DFT results

Formula	Space group	Theory	Ti 3d orbital occupancy per atom	Centre of gravity of the occupied Ti 3d states with respect to the Fermi energy [eV]	Ta 5d orbital occupancy per atom	Centre of gravity of the occupied Ta 5d states with respect to the Fermi energy [eV]	Mo 4d orbital occupancy per atom	Centre of gravity of the occupied Mo 4d states with respect to the Fermi energy [eV]
RhMoTaTi	F-43m	DFT (r2SCAN)	2.7	-2.38	3.8	-3.00	5.6	-2.26